First-principles data

ordered TlOCl0.5Br0.5 (space group Pmm2, #25), free-standing 2D crystal, 2L by MS1 => computed minimum vertical band gap 1.067 eV
Hf5ScMn2Ru4 (space group I4/mmm, #139) by MACE-MPA-0 (machine-learned potential) => formation energy -0.60 eV atom⁻¹
monoclinic LaVO4, hydrogen at the oxygen position (site 1 of 4), 1/16 substitution by TASK => total spin magnetic moment of the cell 1 μB, largest local magnetic moment (spin contribution) 0.989 μB
Ga6AlSb7 (space group Cm), neutral Sb vacancy (site 2 of 7), 42-atom cell, from the pure elements by DFT-LDA (remark: doubtful: it includes the strain energy of another functional's geometry) => defect formation energy 3.11 eV
MgY2Sc (space group P4mm, #99), neutral magnesium self-interstitial, supercell of 32 atoms by DFT-LDA => electronic DOS in a window of about ±0.4 eV centered on the Fermi energy 1.371 states/eV per atom
W2Ru4IrPt (space group Amm2, #38) by r²SCAN+SOC => average volume per atom 14.2 Å³ per atom
Cd2SiO4 (space group Fddd), (001) surface, 14.8 Å film by r²SCAN+D3(BJ)-ATM => ionization potential 6.96 eV
Ni2Sn3, film, in (0001) orientation,, approximately 11 Å thick, with Au on the outermost Ni sites by SOGGA => electronic DOS in a window of about ±0.2 eV centered on the Fermi energy 0.598 states/eV per atom
ordered Hf0.25Ti0.75O2 (space group Immm, #71), neutral antisite hafnium on the titanium sublattice (site 1 of 2), 36 atoms per supercell, pure elements as reference by rSCAN (remark: doubtful: it includes the strain energy of another functional's geometry) => defect formation energy -1.35 eV
ordered Mg0.25Zn0.75S0.25Te0.75 (space group Pm, #6) by HSE06 hybrid DFT => computed band-gap energy 1.50 eV
FeNb2O6 (space group C2/m), (010) surface, 7.5 Å film by HSE06 hybrid DFT => computed band-gap energy 2.76 eV; vs experiment: bulk FeNb2O6 (columbite, Pbcn): optical gap 2.08 eV (Fe2+ to Nb5+ charge-transfer transition)
ordered Li3PTe1.5Se2.5 (space group P1, #1) by r2SCAN meta-GGA => bulk elastic modulus 25 GPa
MgCd2Zn3Te6 (space group Cm), neutral Cd vacancy (site 1 of 2), 36-atom cell by DFT-LDA => largest local magnetic moment (spin contribution) 0.002 μB
Pb5Sn2Se7 (space group P-1, #2) by DFT-LDA => computed electronic gap between occupied and empty levels 0.042 eV
ordered Hf3.5Ti0.5C3N (space group Cm, #8) by r2SCAN meta-GGA => lattice parameter a 21.20 Å, unit-cell edge length b 3.245 Å, c-axis lattice parameter 5.618 Å
SrMgHfPt2 (space group I-4m2, #119) by PET-OMAD-S (machine-learned potential) => formation energy -0.79 eV atom⁻¹
Ag9ZnIn2 (space group P4/mmm, #123), neutral antisite indium on the silver sublattice (site 3 of 4), 24 atoms per supercell, pure elements as reference by GGA-PBEsol (remark: doubtful) => defect formation energy 0.32 eV
AlCu (space group P21/m), (010) surface, 6.0 Å film by r2SCAN meta-GGA => mean NN distance 2.484 Å, film thickness measured between the outermost atomic centers 4.059 Å, shortest interatomic distance 2.447 Å
MgO2 (space group Pa-3), Rh substituting for Mg, 1 in 8 by EV93 => total spin magnetic moment of the cell 0.999 μB, largest local magnetic moment (spin contribution) 0.519 μB
alpha-cristobalite GeO2 (space group P41212), Cd substituting for Ge, 12.5% Cd by GGA-PBEsol => total spin magnetic moment of the cell 2 μB, largest local magnetic moment (spin contribution) 0.378 μB
ZrCuGe2 (space group P4/nmm, #129), silver at the copper position, 1/8 substitution by r2SCAN meta-GGA => substitution energy 0.79 eV
(110) LaTl5Te4 surface (space group C2/m, #12), 8.9-Å-thick slab by HSE06 hybrid DFT => ionization potential 4.75 eV
(110) LiTlHgTe2 surface (space group C2/m, #12), 8.6-Å-thick slab by HSE06 hybrid DFT => computed minimum vertical band gap 1.962 eV
Sn3ZnO4 (space group Amm2) by BEEF-vdW => electron effective mass m* 0.58 m₀